Simulation summary

[r2SCAN with half a core hole] amorphous InGaZnO4 with a low mass density of 5.24 g cm⁻³, hydroxyl's O at interstitial H (charge +1) (remark: such values missed their lab check; a learned potential made the glass; some sites aren't minima in HSE06; some sites include a lasting rearrangement of the glass): shift of the centroid of the O K-edge absorption (relative to the same atom without the defect, mean over the 3 sites where it's bonded to 1 In and 1 Ga) = 1.53 eV, shift of the centroid of the O K-edge absorption (relative to the same atom without the defect, mean over the 3 sites where it's bonded to 1 In and 2 Zn) = 1.22 eV